Computed values

crystal & case & theory & remark & result \\
\hline
conversion of H$_{2}$O + Sn(OH)$_{2}$(CH$_{3}$)(OSn(OH)$_{3}$) to Sn(OH)$_{3}$(CH$_{3}$) + Sn(OH)$_{4}$ in water & undissociated species, c = 1 mol/L, pure H2O as implicit solvent only & PBE0-D3(BJ)/SMD//B3LYP-D4 & checked against only a few measurements & change in Gibbs energy on reaction at 25 °C -5.4 kJ/mol \\
aqueous-phase reaction between CH$_{3}$C(O)OOH and SiH(OH)(NH$_{2}$)(SiH$_{3}$) forming CH$_{3}$COOH and Si(OH)$_{2}$(NH$_{2}$)(SiH$_{3}$) & undissociated species, c = 1 mol/L, pure H2O as implicit solvent only & DLPNO-CCSD(T)/CBS//B3LYP-D4 plus ωB97M-V/SMD solvation & checked against only a few measurements & change in Gibbs energy on reaction at 25 °C -455.9 kJ/mol \\
aqueous-phase reaction between Br$_{2}$ and In(OH)$_{2}$(NH$_{2}$)(H$_{2}$O) forming NH$_{2}$Br and InBr(OH)$_{2}$(H$_{2}$O) & undissociated species, c = 1 mol/L, pure H2O as implicit solvent only & ωB97M-V/SMD//B3LYP-D4 & checked against only a few measurements & change in Gibbs energy on reaction at 25 °C -22.7 kJ/mol; change in electronic energy on reaction -21.3 kJ/mol \\
aqueous-phase reaction between HCl and S(GeH$_{3}$)(GeH$_{2}$OH) forming GeH$_{2}$Cl(OH) and SH(GeH$_{3}$) & undissociated species, c = 1 mol/L, pure H2O as implicit solvent only & DLPNO-CCSD(T)/CBS//B3LYP-D4 plus ωB97M-V/SMD solvation & checked against only a few measurements & change in Gibbs energy on reaction at 25 °C -28.8 kJ/mol \\
aqueous-phase reaction between NH$_{3}$ and Si(OH)(SiH$_{3}$)$_{3}$ forming Si(OH)(NH$_{2}$)(SiH$_{3}$)$_{2}$ and SiH$_{4}$ & undissociated species, c = 1 mol/L, pure H2O as implicit solvent only & PBE0-D3(BJ)/SMD//B3LYP-D4 & checked against only a few measurements & change in Gibbs energy on reaction at 25 °C -41.1 kJ/mol \\
aqueous-phase reaction between H$_{2}$O$_{2}$ and GeH$_{2}$F(GeH$_{3}$) forming H$_{2}$O and GeH$_{2}$F(OGeH$_{3}$) & undissociated species, c = 1 mol/L, pure H2O as implicit solvent only & DLPNO-CCSD(T)/CBS//B3LYP-D4 plus ωB97M-V/SMD solvation & checked against only a few measurements & change in Gibbs energy on reaction at 25 °C -374.8 kJ/mol \\
aqueous-phase reaction between HBr and Ga(OH)$_{2}$(SbH$_{2}$)(H$_{2}$O) forming GaBr(OH)$_{2}$(H$_{2}$O) and SbH$_{3}$ & undissociated species, c = 1 mol/L, pure H2O as implicit solvent only & ωB97M-V/SMD//B3LYP-D4 & checked against only a few measurements & change in Gibbs energy on reaction at 25 °C -71.9 kJ/mol; change in electronic energy on reaction -70.1 kJ/mol \\
aqueous-phase reaction between H$_{2}$O$_{2}$ and SiF(OH)$_{2}$(SiH$_{3}$) forming H$_{2}$O and SiF(OH)$_{2}$(OSiH$_{3}$) & undissociated species, c = 1 mol/L, pure H2O as implicit solvent only & ωB97M-V/SMD//B3LYP-D4 & checked against only a few measurements & change in Gibbs energy on reaction at 25 °C -544.1 kJ/mol; change in electronic energy on reaction -560.6 kJ/mol \\
aqueous-phase reaction between NH$_{3}$ and SiF(NH$_{2}$)$_{2}$(NHSiH$_{3}$) forming SiH$_{3}$(NH$_{2}$) and SiF(NH$_{2}$)$_{3}$ & undissociated species, c = 1 mol/L, pure H2O as implicit solvent only & LC-ωPBE-D3(BJ)/SMD//B3LYP-D4 & checked against only a few measurements & change in Gibbs energy on reaction at 25 °C 8.8 kJ/mol \\
conversion of HCl + Ti(OH)$_{3}$(NHTi(OH)$_{3}$) to Ti(OH)$_{3}$(NH$_{2}$) + TiCl(OH)$_{3}$ in water & undissociated species, c = 1 mol/L, pure H2O as implicit solvent only & LC-ωPBE-D3(BJ)/SMD//B3LYP-D4 & checked against only a few measurements & change in Gibbs energy on reaction at 25 °C -106.7 kJ/mol \\
aqueous-phase reaction between HF and Hf(OH)$_{3}$(NH$_{2}$) forming NH$_{3}$ and HfF(OH)$_{3}$ & undissociated species, c = 1 mol/L, pure H2O as implicit solvent only & DLPNO-CCSD(T)/CBS//B3LYP-D4 plus ωB97M-V/SMD solvation & checked against only a few measurements; the continuum hydrates HF too weakly & change in Gibbs energy on reaction at 25 °C -117.7 kJ/mol \\
the aqueous reaction H3PO4 + Ge(OH)2(SiH3)2 → P(O)(OH)2(OGe(OH)2(SiH3)) + SiH4 & undissociated molecules at 1 mol/L in pure water, no explicit solvent & PBE0-D3(BJ)/SMD//B3LYP-D4 & checked against only a few measurements & change in Gibbs energy on reaction at 25 °C -36.5 kJ/mol \\